Relaxed structures from a DFT study of Co(CO)3(NO) adsorbed on Co/Si-terminated CoSi(100) precovered with 2.6 N(CH3)2 per nm²

They can include metastable forms and reference structures, such as a clean host or a free molecule. Learned potentials proposed many of the starting structures, and made any amorphous part.

A slab (C9Co49H18N4O4Si48), relaxed in rev-vdW-DF2 with the first 48 atoms held:
132
Lattice="12.4992 0 0 -3.1248 9.3744 0 0 0 25" pbc="T T F"
Co 0 2.219 6
Co 6.25 2.219 6
Co 3.125 5.344 6
Co 9.374 5.344 6
Co 0 8.469 6
Co 6.25 8.469 6
Si 0.983 0 6.055
Si 7.232 0 6.055
Si 4.107 3.125 6.055
Si 10.357 3.125 6.055
Si 0.983 6.25 6.055
Si 7.232 6.25 6.055
Si 4.687 0.58 6.874
Si 10.937 0.58 6.874
Co 2.468 1.562 6.929
Co 8.718 1.562 6.929
Si 1.562 3.704 6.874
Si 7.812 3.704 6.874
Co -0.657 4.687 6.929
Co 5.593 4.687 6.929
Si -1.562 6.829 6.874
Si 4.687 6.829 6.874
Co 2.468 7.812 6.929
Co 8.718 7.812 6.929
Co 4.687 2.468 8.21
Co 10.937 2.468 8.21
Co 1.562 5.593 8.21
Co 7.812 5.593 8.21
Co -1.562 8.718 8.21
Co 4.687 8.718 8.21
Si 0.58 1.562 8.264
Si 6.829 1.562 8.264
Si 3.704 4.687 8.264
Si 9.954 4.687 8.264
Si 0.58 7.812 8.264
Si 6.829 7.812 8.264
Co 5.344 0 9.139
Co 11.594 0 9.139
Si 3.125 0.983 9.084
Si 9.374 0.983 9.084
Co 2.219 3.125 9.139
Co 8.469 3.125 9.139
Si 0 4.107 9.084
Si 6.25 4.107 9.084
Co -0.906 6.25 9.139
Co 5.344 6.25 9.139
Si 3.125 7.232 9.084
Si 9.374 7.232 9.084
Co 0.005 2.217 10.426
Co 6.269 2.233 10.422
Co 3.146 5.349 10.413
Co 9.378 5.33 10.431
Co 0.008 8.476 10.406
Co 6.272 8.457 10.425
Si 7.252 0 10.465
Si 4.113 3.142 10.467
Si 10.362 3.11 10.503
Si 0.979 6.249 10.473
Si 7.238 6.232 10.511
Si -2.149 9.371 10.496
Si 4.673 0.565 11.292
Si 10.965 0.552 11.323
Co 8.769 1.517 11.348
Co 2.454 1.576 11.339
Si 1.556 3.691 11.298
Si 7.844 3.679 11.337
Co -0.642 4.657 11.337
Si -1.554 6.806 11.291
Si 4.703 6.807 11.312
Co 2.461 7.825 11.304
Co 5.601 4.669 11.393
Co 8.75 7.762 11.353
Co 4.706 2.447 12.552
Co 10.972 2.496 12.637
Co 1.585 5.581 12.56
Co 7.819 5.592 12.648
Co -1.525 8.718 12.597
Co 4.721 8.711 12.579
Si 6.865 1.516 12.696
Si 0.546 1.535 12.841
Si 3.682 4.642 12.795
Si 9.937 4.66 12.793
Si 0.591 7.78 12.781
Si 6.821 7.768 12.782
Co -0.903 6.213 13.423
Si 3.161 7.184 13.398
Si 3.022 0.922 13.476
Co 8.466 3.016 13.513
Co 5.251 6.139 13.531
Co 2.232 9.314 13.518
Co 8.457 9.271 13.454
Si 9.501 0.85 13.579
Co 2.196 3.062 13.57
Si 6.362 3.915 13.55
Si 0.056 4.08 13.598
Si 9.509 7.155 13.613
N 4.279 1.034 14.781
Co 4.545 2.994 14.974
C 4.863 4.808 14.977
N 8.895 1.571 15.135
N -0.422 5.091 15.088
N 8.909 8.016 15.128
H 6.922 0.783 15.254
C 2.041 2.886 15.308
H 1.593 5.74 15.308
H 7.081 6.954 15.329
H -1.684 8.898 15.433
O 1.712 9.366 15.399
H 10.099 4.405 15.454
H 10.873 2.209 15.584
O 5.035 5.808 15.66
C 7.762 1.034 15.902
C 0.659 5.72 15.883
C -1.554 4.855 15.991
C 7.833 7.447 15.953
C -2.587 8.647 16.006
C 9.968 1.869 16.101
H 0.384 6.758 16.131
H 8.059 0.115 16.442
H 0.129 0.198 16.443
O 1.684 2.707 16.408
H -1.882 5.818 16.416
H 7.34 8.239 16.54
H 7.432 1.783 16.639
H 10.211 0.963 16.683
C 4.883 2.924 16.68
H 8.242 6.699 16.658
H 9.623 2.638 16.808
H -1.251 4.197 16.823
H 0.821 5.152 16.814
H -2.31 7.967 16.833
O 5.133 2.89 17.807

A slab (C9Co49H18N4O4Si48), relaxed in rev-vdW-DF2 with the first 48 atoms held:
132
Lattice="12.4992 0 0 -3.1248 9.3744 0 0 0 25" pbc="T T F"
Co 0 2.219 6
Co 6.25 2.219 6
Co 3.125 5.344 6
Co 9.374 5.344 6
Co 0 8.469 6
Co 6.25 8.469 6
Si 0.983 0 6.055
Si 7.232 0 6.055
Si 4.107 3.125 6.055
Si 10.357 3.125 6.055
Si 0.983 6.25 6.055
Si 7.232 6.25 6.055
Si 4.687 0.58 6.874
Si 10.937 0.58 6.874
Co 2.468 1.562 6.929
Co 8.718 1.562 6.929
Si 1.562 3.704 6.874
Si 7.812 3.704 6.874
Co -0.657 4.687 6.929
Co 5.593 4.687 6.929
Si -1.562 6.829 6.874
Si 4.687 6.829 6.874
Co 2.468 7.812 6.929
Co 8.718 7.812 6.929
Co 4.687 2.468 8.21
Co 10.937 2.468 8.21
Co 1.562 5.593 8.21
Co 7.812 5.593 8.21
Co -1.562 8.718 8.21
Co 4.687 8.718 8.21
Si 0.58 1.562 8.264
Si 6.829 1.562 8.264
Si 3.704 4.687 8.264
Si 9.954 4.687 8.264
Si 0.58 7.812 8.264
Si 6.829 7.812 8.264
Co 5.344 0 9.139
Co 11.594 0 9.139
Si 3.125 0.983 9.084
Si 9.374 0.983 9.084
Co 2.219 3.125 9.139
Co 8.469 3.125 9.139
Si 0 4.107 9.084
Si 6.25 4.107 9.084
Co -0.906 6.25 9.139
Co 5.344 6.25 9.139
Si 3.125 7.232 9.084
Si 9.374 7.232 9.084
Co 0.007 2.222 10.421
Co 6.276 2.258 10.426
Co 9.386 5.323 10.423
Co 3.147 5.364 10.4
Co 0.016 8.461 10.398
Co 6.262 8.475 10.421
Si 7.244 0.022 10.477
Si 10.364 3.11 10.509
Si 4.11 3.173 10.486
Si 0.99 6.231 10.515
Si 7.227 6.225 10.509
Si -2.156 9.352 10.473
Si 4.687 0.591 11.254
Si 10.967 0.559 11.315
Co 2.445 1.554 11.275
Si 1.59 3.672 11.325
Si 7.843 3.682 11.347
Si -1.541 6.766 11.29
Si 4.664 6.849 11.304
Co 8.739 7.749 11.339
Co 2.445 7.843 11.323
Co 8.747 1.539 11.361
Co -0.604 4.63 11.361
Co 5.566 4.703 11.433
Co 4.738 2.459 12.542
Co -1.552 8.651 12.545
Co 10.977 2.482 12.632
Co 1.656 5.529 12.627
Co 7.846 5.584 12.624
Co 4.702 8.785 12.592
Si 6.833 7.822 12.749
Si 0.569 1.508 12.834
Si 6.825 1.555 12.79
Si 9.954 4.639 12.79
Si 0.614 7.726 12.85
Si 3.728 4.574 13.116
Si 3.101 0.784 13.276
Co -0.877 6.162 13.436
Co 5.309 6.336 13.437
Co 8.48 9.262 13.444
Si 3.151 7.266 13.454
Si 9.521 0.865 13.583
Co 2.248 2.911 13.587
Co 8.469 3.027 13.568
Si 0.117 4.01 13.643
Si 6.399 3.987 13.595
Si 9.514 7.125 13.605
Co 2.129 9.346 13.562
N 4.989 4.817 14.549
Co 4.147 1.897 14.979
N -0.395 5.041 15.105
N 8.937 8.01 15.111
N 8.934 1.549 15.159
H 7.025 0.645 15.29
C 4.726 0.163 15.415
C 2.39 2.632 15.424
H 1.627 5.671 15.354
O 5.059 5.841 15.381
H 7.097 6.963 15.356
H -1.645 8.891 15.375
H 10.105 4.398 15.457
H 10.903 2.241 15.575
C 7.851 0.938 15.942
C 0.693 5.624 15.926
C -1.543 4.835 15.997
C 7.872 7.45 15.958
C -2.536 8.64 15.966
C 10.018 1.868 16.106
H 0.42 6.646 16.23
H 0.193 0.193 16.412
C 4.84 2.584 16.446
O 1.78 2.676 16.438
H -1.852 5.809 16.408
O 1.583 8.861 16.387
H 8.212 0.031 16.459
H 7.405 8.248 16.558
H 10.3 0.961 16.668
H 7.488 1.656 16.693
H 8.291 6.7 16.653
H 9.665 2.615 16.831
H -1.259 4.183 16.84
H 0.855 5.005 16.823
H -2.242 7.96 16.786
O 5.271 3.018 17.427

A slab (C9Co49H18N4O4Si48), relaxed in rev-vdW-DF2 with the first 48 atoms held:
132
Lattice="12.4992 0 0 -3.1248 9.3744 0 0 0 25" pbc="T T F"
Co 0 2.219 6
Co 6.25 2.219 6
Co 3.125 5.344 6
Co 9.374 5.344 6
Co 0 8.469 6
Co 6.25 8.469 6
Si 0.983 0 6.055
Si 7.232 0 6.055
Si 4.107 3.125 6.055
Si 10.357 3.125 6.055
Si 0.983 6.25 6.055
Si 7.232 6.25 6.055
Si 4.687 0.58 6.874
Si 10.937 0.58 6.874
Co 2.468 1.562 6.929
Co 8.718 1.562 6.929
Si 1.562 3.704 6.874
Si 7.812 3.704 6.874
Co -0.657 4.687 6.929
Co 5.593 4.687 6.929
Si -1.562 6.829 6.874
Si 4.687 6.829 6.874
Co 2.468 7.812 6.929
Co 8.718 7.812 6.929
Co 4.687 2.468 8.21
Co 10.937 2.468 8.21
Co 1.562 5.593 8.21
Co 7.812 5.593 8.21
Co -1.562 8.718 8.21
Co 4.687 8.718 8.21
Si 0.58 1.562 8.264
Si 6.829 1.562 8.264
Si 3.704 4.687 8.264
Si 9.954 4.687 8.264
Si 0.58 7.812 8.264
Si 6.829 7.812 8.264
Co 5.344 0 9.139
Co 11.594 0 9.139
Si 3.125 0.983 9.084
Si 9.374 0.983 9.084
Co 2.219 3.125 9.139
Co 8.469 3.125 9.139
Si 0 4.107 9.084
Si 6.25 4.107 9.084
Co -0.906 6.25 9.139
Co 5.344 6.25 9.139
Si 3.125 7.232 9.084
Si 9.374 7.232 9.084
Co 0.008 2.222 10.438
Co 6.264 2.204 10.4
Co 3.119 5.332 10.417
Co 9.402 5.351 10.416
Co 6.261 8.463 10.405
Si 0.998 0.029 10.499
Si 4.105 3.111 10.498
Si 10.35 3.127 10.482
Si 7.248 6.237 10.457
Si 0.971 6.269 10.49
Co 0.018 8.497 10.451
Si 4.105 9.357 10.496
Si 10.929 0.53 11.328
Si 4.702 0.58 11.304
Co 8.717 1.531 11.307
Si 1.534 3.709 11.324
Si 7.826 3.663 11.317
Co 5.637 4.639 11.27
Si -1.541 6.844 11.326
Si 4.691 6.811 11.273
Co 8.748 7.797 11.295
Co -0.678 4.7 11.367
Co 2.495 7.76 11.355
Co 2.455 1.622 11.468
Co 7.853 5.581 12.546
Co 10.88 2.402 12.587
Co 4.768 2.5 12.617
Co 1.607 5.552 12.627
Co 4.761 8.719 12.623
Co -1.539 8.767 12.626
Si 3.801 4.667 12.715
Si 6.872 7.765 12.719
Si 0.519 1.519 12.786
Si 6.874 1.537 12.78
Si 9.942 4.659 12.842
Si 0.594 7.861 12.851
Co 5.399 6.168 13.331
Co 2.224 9.346 13.386
Co 8.482 3.02 13.49
Si -0.182 3.927 13.479
Si 9.437 7.17 13.466
Co 8.443 9.213 13.54
Si 9.385 0.895 13.627
Si 3.262 0.97 13.595
Si 6.355 4.05 13.572
Co -0.88 6.227 13.575
Si 3.295 7.199 13.555
Co 2.078 3.413 13.747
N 1.897 5.315 14.462
O 2.774 6.292 14.992
N 10.292 0.205 15.11
N 2.649 1.94 15.066
N 7.329 3.552 15.101
H 6.197 7.683 15.235
H 0.851 0.838 15.311
H 8.066 5.532 15.305
C -0.722 6.728 15.297
H 6.483 1.626 15.434
H 4.486 2.943 15.366
H 11.211 2.056 15.503
Co 0.415 4.901 15.509
C 1.611 1.337 15.926
C 7.798 4.676 15.937
C 6.641 8.446 15.892
C 6.973 2.437 15.993
C 3.696 2.475 15.961
C 10.792 1.209 16.057
O -0.897 7.45 16.212
H 7.888 2.036 16.46
H 1.138 2.126 16.53
C -0.881 4.252 16.5
H 8.676 4.369 16.522
H 7.463 7.986 16.466
H 2.063 0.578 16.587
H 4.123 1.666 16.581
H 3.25 3.234 16.624
H 6.996 4.983 16.635
H 5.861 8.793 16.593
H 11.568 0.768 16.701
H 9.976 1.572 16.705
H 6.302 2.783 16.799
C 1.265 5.367 17.003
O 10.825 3.954 17.29
O 1.791 5.626 17.994

A slab (C9Co49H18N4O4Si48), relaxed in rev-vdW-DF2 with the first 48 atoms held:
132
Lattice="12.4992 0 0 -3.1248 9.3744 0 0 0 30" pbc="T T F"
Co 0 2.219 6
Co 6.25 2.219 6
Co 3.125 5.344 6
Co 9.374 5.344 6
Co 0 8.469 6
Co 6.25 8.469 6
Si 0.983 0 6.055
Si 7.232 0 6.055
Si 4.107 3.125 6.055
Si 10.357 3.125 6.055
Si 0.983 6.25 6.055
Si 7.232 6.25 6.055
Si 4.687 0.58 6.874
Si 10.937 0.58 6.874
Co 2.468 1.562 6.929
Co 8.718 1.562 6.929
Si 1.562 3.704 6.874
Si 7.812 3.704 6.874
Co -0.657 4.687 6.929
Co 5.593 4.687 6.929
Si -1.562 6.829 6.874
Si 4.687 6.829 6.874
Co 2.468 7.812 6.929
Co 8.718 7.812 6.929
Co 4.687 2.468 8.21
Co 10.937 2.468 8.21
Co 1.562 5.593 8.21
Co 7.812 5.593 8.21
Co -1.562 8.718 8.21
Co 4.687 8.718 8.21
Si 0.58 1.562 8.264
Si 6.829 1.562 8.264
Si 3.704 4.687 8.264
Si 9.954 4.687 8.264
Si 0.58 7.812 8.264
Si 6.829 7.812 8.264
Co 5.344 0 9.139
Co 11.594 0 9.139
Si 3.125 0.983 9.084
Si 9.374 0.983 9.084
Co 2.219 3.125 9.139
Co 8.469 3.125 9.139
Si 0 4.107 9.084
Si 6.25 4.107 9.084
Co -0.906 6.25 9.139
Co 5.344 6.25 9.139
Si 3.125 7.232 9.084
Si 9.374 7.232 9.084
Co 0.015 2.216 10.415
Co 6.269 2.224 10.429
Co 3.134 5.346 10.424
Co 9.39 5.347 10.41
Co 0.01 8.469 10.43
Co 6.259 8.461 10.42
Si 4.117 3.127 10.49
Si 10.362 3.112 10.469
Si 7.236 6.239 10.5
Si 0.98 6.263 10.485
Si -2.147 9.366 10.488
Si 4.11 9.369 10.502
Si 10.942 0.54 11.335
Si 4.693 0.577 11.308
Co 2.477 1.535 11.304
Co 8.724 1.528 11.308
Si 1.555 3.692 11.294
Si 7.831 3.697 11.292
Co -0.642 4.67 11.3
Si -1.563 6.804 11.341
Si 4.693 6.827 11.325
Co 2.486 7.798 11.316
Co 8.725 7.783 11.321
Co 5.629 4.673 11.356
Co 4.736 2.5 12.606
Co 10.964 2.458 12.557
Co 1.589 5.626 12.597
Co 7.883 5.611 12.633
Co -1.559 8.714 12.598
Co 4.752 8.757 12.641
Si 3.694 4.692 12.719
Si 9.997 4.657 12.759
Si 0.584 7.788 12.836
Si 6.838 7.76 12.772
Si 0.59 1.512 12.851
Si 6.862 1.557 12.887
Co 2.204 3.076 13.385
Co 8.488 3.088 13.385
Co 2.191 9.336 13.426
Si 3.2 0.949 13.454
Si 0.09 4.041 13.472
Co -0.887 6.127 13.502
Co 5.261 6.215 13.534
Si 3.19 7.226 13.496
Co 8.46 9.252 13.508
Si 9.452 0.976 13.575
Si 6.37 4.024 13.55
Si 9.453 7.175 13.655
N 10.394 0.438 15.096
N 5.671 4.824 15.066
N -2.002 6.595 15.124
H 3.808 3.795 15.183
H 11.327 2.328 15.325
H 9.623 4.676 15.407
H 6.171 8.021 15.371
H -1.256 8.565 15.374
H 7.492 5.814 15.482
C 4.574 4.226 15.845
C 10.983 1.49 15.944
C 6.677 5.319 16.022
C 10.135 5.459 15.987
C -1.43 7.661 15.97
C 6.708 8.771 15.968
H -1.451 5.024 16.429
H -0.469 7.326 16.397
H 11.844 1.081 16.5
H 4.959 3.416 16.491
H 4.103 5 16.474
H 7.52 8.277 16.527
H 7.09 4.481 16.618
H 10.234 1.861 16.67
H 6.208 6.037 16.714
H 5.996 9.218 16.687
H 9.474 5.794 16.807
H -2.122 7.901 16.797
O 4.038 8.601 18.746
O 8.449 7.319 19.041
C 4.714 7.799 19.217
O 5.05 3.863 19.361
C 7.396 7.027 19.403
N 5.337 4.964 19.6
Co 5.762 6.53 19.937
C 5.767 6.963 21.68
O 5.769 7.222 22.8

A slab (C6Co48H18N3Si48), relaxed in rev-vdW-DF2 with the first 48 atoms held:
123
Lattice="12.4992 0 0 -3.1248 9.3744 0 0 0 25" pbc="T T F"
Co 0 2.219 6
Co 6.25 2.219 6
Co 3.125 5.344 6
Co 9.374 5.344 6
Co 0 8.469 6
Co 6.25 8.469 6
Si 0.983 0 6.055
Si 7.232 0 6.055
Si 4.107 3.125 6.055
Si 10.357 3.125 6.055
Si 0.983 6.25 6.055
Si 7.232 6.25 6.055
Si 4.687 0.58 6.874
Si 10.937 0.58 6.874
Co 2.468 1.562 6.929
Co 8.718 1.562 6.929
Si 1.562 3.704 6.874
Si 7.812 3.704 6.874
Co -0.657 4.687 6.929
Co 5.593 4.687 6.929
Si -1.562 6.829 6.874
Si 4.687 6.829 6.874
Co 2.468 7.812 6.929
Co 8.718 7.812 6.929
Co 4.687 2.468 8.21
Co 10.937 2.468 8.21
Co 1.562 5.593 8.21
Co 7.812 5.593 8.21
Co -1.562 8.718 8.21
Co 4.687 8.718 8.21
Si 0.58 1.562 8.264
Si 6.829 1.562 8.264
Si 3.704 4.687 8.264
Si 9.954 4.687 8.264
Si 0.58 7.812 8.264
Si 6.829 7.812 8.264
Co 5.344 0 9.139
Co 11.594 0 9.139
Si 3.125 0.983 9.084
Si 9.374 0.983 9.084
Co 2.219 3.125 9.139
Co 8.469 3.125 9.139
Si 0 4.107 9.084
Si 6.25 4.107 9.084
Co -0.906 6.25 9.139
Co 5.344 6.25 9.139
Si 3.125 7.232 9.084
Si 9.374 7.232 9.084
Co 0.005 2.213 10.428
Co 6.262 2.216 10.41
Co 3.13 5.334 10.425
Co 9.393 5.353 10.418
Co 0.018 8.475 10.435
Co 6.266 8.469 10.413
Si 0.994 0.006 10.491
Si 4.103 3.118 10.504
Si 10.353 3.127 10.481
Si 0.981 6.244 10.496
Si 7.237 6.24 10.475
Si 4.114 9.365 10.488
Si 4.705 0.571 11.297
Si 10.932 0.554 11.337
Co 8.727 1.542 11.303
Si 1.56 3.689 11.321
Si 7.813 3.681 11.322
Co -0.656 4.669 11.309
Co 5.594 4.653 11.308
Si -1.556 6.832 11.313
Si 4.69 6.813 11.295
Co 2.495 7.777 11.306
Co 8.741 7.805 11.313
Co 2.495 1.544 11.372
Co 4.756 2.495 12.622
Co 10.93 2.471 12.591
Co 1.593 5.601 12.615
Co 7.835 5.587 12.567
Co 4.772 8.745 12.618
Co -1.514 8.761 12.623
Si 0.537 1.537 12.746
Si 6.864 1.548 12.759
Si 6.875 7.761 12.751
Si 3.708 4.652 12.851
Si 9.969 4.659 12.851
Si 0.614 7.805 12.861
Co -0.925 6.214 13.418
Co 5.336 6.193 13.394
Co 2.248 9.322 13.386
Co 8.474 3.034 13.477
Co 2.114 3.095 13.528
Si 0.033 4.083 13.487
Si 3.233 7.189 13.457
Si 9.458 7.185 13.488
Co 8.448 9.259 13.534
Si 3.276 0.915 13.562
Si 9.414 0.951 13.605
Si 6.34 4.075 13.592
N 10.323 0.332 15.118
N 2.616 1.767 15.064
N 7.346 3.533 15.105
H 0.856 0.604 15.283
H 8.118 5.494 15.325
H 6.225 7.819 15.29
H 6.437 1.635 15.409
H 4.391 2.872 15.361
H 11.21 2.23 15.478
C 1.602 1.12 15.903
C 7.902 4.612 15.941
C 6.674 8.595 15.929
C 10.783 1.388 16.039
C 3.589 2.421 15.955
C 6.949 2.422 15.982
H 8.839 4.275 16.417
H 1.103 1.881 16.525
H 7.842 1.981 16.453
H 3.083 3.216 16.529
H 7.495 8.141 16.51
H 2.076 0.37 16.566
H 9.939 1.758 16.65
H 5.898 8.958 16.628
H 11.541 0.977 16.724
H 4.02 1.688 16.663
H 7.181 4.892 16.733
H 6.278 2.782 16.783

A slab (C9Co49H18N4O4Si48), relaxed in rev-vdW-DF2 with the first 48 atoms held:
132
Lattice="12.4992 0 0 -3.1248 9.3744 0 0 0 27.5" pbc="T T F"
Co 0 2.219 6
Co 6.25 2.219 6
Co 3.125 5.344 6
Co 9.374 5.344 6
Co 0 8.469 6
Co 6.25 8.469 6
Si 0.983 0 6.055
Si 7.232 0 6.055
Si 4.107 3.125 6.055
Si 10.357 3.125 6.055
Si 0.983 6.25 6.055
Si 7.232 6.25 6.055
Si 4.687 0.58 6.874
Si 10.937 0.58 6.874
Co 2.468 1.562 6.929
Co 8.718 1.562 6.929
Si 1.562 3.704 6.874
Si 7.812 3.704 6.874
Co -0.657 4.687 6.929
Co 5.593 4.687 6.929
Si -1.562 6.829 6.874
Si 4.687 6.829 6.874
Co 2.468 7.812 6.929
Co 8.718 7.812 6.929
Co 4.687 2.468 8.21
Co 10.937 2.468 8.21
Co 1.562 5.593 8.21
Co 7.812 5.593 8.21
Co -1.562 8.718 8.21
Co 4.687 8.718 8.21
Si 0.58 1.562 8.264
Si 6.829 1.562 8.264
Si 3.704 4.687 8.264
Si 9.954 4.687 8.264
Si 0.58 7.812 8.264
Si 6.829 7.812 8.264
Co 5.344 0 9.138
Co 11.594 0 9.138
Si 3.125 0.983 9.084
Si 9.374 0.983 9.084
Co 2.219 3.125 9.138
Co 8.469 3.125 9.138
Si 0 4.107 9.084
Si 6.25 4.107 9.084
Co -0.906 6.25 9.138
Co 5.344 6.25 9.138
Si 3.125 7.232 9.084
Si 9.374 7.232 9.084
Co 0.005 2.217 10.426
Co 6.268 2.233 10.422
Co 3.145 5.349 10.413
Co 9.377 5.329 10.431
Co 0.008 8.475 10.406
Co 6.272 8.456 10.425
Si 7.252 -0.001 10.465
Si 4.113 3.142 10.467
Si 10.362 3.109 10.503
Si 0.979 6.248 10.473
Si 7.237 6.231 10.511
Si -2.149 9.371 10.496
Si 4.673 0.564 11.292
Si 10.965 0.551 11.323
Co 8.768 1.516 11.347
Co 2.454 1.576 11.338
Si 1.555 3.691 11.298
Si 7.843 3.679 11.337
Co -0.642 4.656 11.337
Si -1.554 6.805 11.291
Si 4.703 6.806 11.312
Co 2.461 7.824 11.304
Co 5.601 4.668 11.393
Co 8.75 7.762 11.353
Co 4.705 2.447 12.552
Co 10.972 2.495 12.636
Co 1.584 5.58 12.561
Co 7.818 5.591 12.648
Co -1.526 8.717 12.597
Co 4.721 8.71 12.578
Si 6.864 1.516 12.695
Si 0.545 1.534 12.842
Si 3.682 4.641 12.795
Si 9.935 4.659 12.792
Si 0.59 7.779 12.782
Si 6.821 7.767 12.782
Co -0.905 6.212 13.423
Si 3.16 7.184 13.399
Si 3.02 0.922 13.475
Co 8.465 3.013 13.512
Co 5.251 6.139 13.532
Co 2.231 9.314 13.518
Co 8.457 9.27 13.453
Si 9.501 0.849 13.579
Co 2.194 3.062 13.571
Si 6.362 3.914 13.551
Si 0.054 4.079 13.598
Si 9.508 7.154 13.613
N 4.278 1.035 14.78
Co 4.545 2.995 14.975
C 4.863 4.808 14.978
N 8.896 1.565 15.137
N -0.431 5.087 15.088
N 8.909 8.014 15.129
H 6.925 0.771 15.25
C 2.039 2.887 15.309
H 1.579 5.748 15.315
H 7.079 6.958 15.332
H 10.092 4.389 15.445
H -1.679 8.888 15.433
O 1.71 9.367 15.399
H 10.875 2.198 15.588
O 5.036 5.808 15.661
C 7.762 1.027 15.902
C 0.644 5.717 15.888
C -1.565 4.843 15.986
C 7.836 7.446 15.955
C -2.582 8.64 16.006
C 9.968 1.858 16.103
H 0.362 6.752 16.143
H 8.059 0.11 16.445
H 0.139 0.191 16.447
O 1.684 2.708 16.409
H -1.901 5.804 16.41
H 7.347 8.236 16.548
H 7.427 1.777 16.634
H 10.209 0.949 16.683
C 4.882 2.923 16.68
H 8.244 6.693 16.655
H 9.625 2.625 16.813
H -1.261 4.186 16.818
H 0.808 5.145 16.817
H -2.306 7.956 16.83
O 5.132 2.89 17.808

A slab (C9Co49H18N4O4Si48), relaxed in rev-vdW-DF2 with the first 48 atoms held:
132
Lattice="12.4992 0 0 -3.1248 9.3744 0 0 0 27.5" pbc="T T F"
Co 0 2.219 6
Co 6.25 2.219 6
Co 3.125 5.344 6
Co 9.374 5.344 6
Co 0 8.469 6
Co 6.25 8.469 6
Si 0.983 0 6.055
Si 7.232 0 6.055
Si 4.107 3.125 6.055
Si 10.357 3.125 6.055
Si 0.983 6.25 6.055
Si 7.232 6.25 6.055
Si 4.687 0.58 6.874
Si 10.937 0.58 6.874
Co 2.468 1.562 6.929
Co 8.718 1.562 6.929
Si 1.562 3.704 6.874
Si 7.812 3.704 6.874
Co -0.657 4.687 6.929
Co 5.593 4.687 6.929
Si -1.562 6.829 6.874
Si 4.687 6.829 6.874
Co 2.468 7.812 6.929
Co 8.718 7.812 6.929
Co 4.687 2.468 8.21
Co 10.937 2.468 8.21
Co 1.562 5.593 8.21
Co 7.812 5.593 8.21
Co -1.562 8.718 8.21
Co 4.687 8.718 8.21
Si 0.58 1.562 8.264
Si 6.829 1.562 8.264
Si 3.704 4.687 8.264
Si 9.954 4.687 8.264
Si 0.58 7.812 8.264
Si 6.829 7.812 8.264
Co 5.344 0 9.138
Co 11.594 0 9.138
Si 3.125 0.983 9.084
Si 9.374 0.983 9.084
Co 2.219 3.125 9.138
Co 8.469 3.125 9.138
Si 0 4.107 9.084
Si 6.25 4.107 9.084
Co -0.906 6.25 9.138
Co 5.344 6.25 9.138
Si 3.125 7.232 9.084
Si 9.374 7.232 9.084
Co 0.007 2.222 10.421
Co 6.276 2.258 10.426
Co 9.386 5.323 10.423
Co 3.147 5.364 10.4
Co 0.016 8.461 10.398
Co 6.262 8.475 10.422
Si 7.244 0.022 10.477
Si 10.364 3.111 10.509
Si 4.11 3.172 10.486
Si 0.99 6.231 10.514
Si 7.226 6.225 10.509
Si -2.156 9.352 10.473
Si 4.687 0.591 11.254
Si 10.966 0.559 11.315
Co 2.445 1.554 11.275
Si 1.59 3.672 11.325
Si 7.843 3.682 11.347
Si -1.542 6.766 11.29
Si 4.664 6.85 11.304
Co 8.739 7.749 11.339
Co 2.445 7.843 11.323
Co 8.747 1.54 11.361
Co -0.604 4.63 11.361
Co 5.565 4.703 11.433
Co 4.738 2.458 12.543
Co -1.553 8.651 12.545
Co 10.977 2.483 12.632
Co 1.656 5.529 12.626
Co 7.846 5.585 12.624
Co 4.702 8.786 12.592
Si 6.833 7.822 12.748
Si 0.569 1.509 12.834
Si 6.825 1.555 12.791
Si 9.954 4.64 12.79
Si 0.614 7.726 12.849
Si 3.728 4.574 13.115
Si 3.1 0.784 13.276
Co -0.876 6.164 13.436
Co 5.31 6.336 13.437
Co 8.48 9.263 13.444
Si 3.152 7.267 13.454
Si 9.521 0.866 13.583
Co 2.247 2.912 13.587
Co 8.468 3.027 13.568
Si 0.116 4.011 13.643
Si 6.399 3.988 13.595
Si 9.513 7.125 13.605
Co 2.129 9.347 13.562
N 4.988 4.817 14.549
Co 4.146 1.896 14.98
N -0.393 5.042 15.105
N 8.936 8.011 15.11
N 8.935 1.552 15.159
H 7.026 0.645 15.292
C 4.727 0.163 15.416
C 2.385 2.63 15.422
H 1.631 5.668 15.353
O 5.057 5.842 15.382
H 7.091 6.971 15.356
H -1.644 8.885 15.376
H 10.106 4.407 15.459
H 10.902 2.248 15.573
C 7.852 0.941 15.943
C 0.698 5.622 15.927
C -1.541 4.842 15.998
C 7.87 7.454 15.957
C -2.538 8.641 15.966
C 10.019 1.874 16.104
H 0.428 6.644 16.232
H 0.193 0.197 16.406
C 4.837 2.586 16.447
O 1.774 2.669 16.435
H -1.847 5.819 16.406
O 1.586 8.859 16.387
H 8.214 0.034 16.461
H 7.407 8.252 16.559
H 10.303 0.968 16.668
H 7.489 1.658 16.694
H 8.285 6.7 16.651
H 9.665 2.623 16.828
H -1.26 4.191 16.842
H 0.859 5 16.822
H -2.25 7.963 16.79
O 5.266 3.021 17.428
